Q: What does HSE06 give for chalcopyrite zinc silicon arsenide in I-42d (carriers: electrons)?
A: The least vertical distance from the electrons' band to the next, near its edge, in HSE06 without spin-orbit coupling, up to 5 eV is 0.19 eV.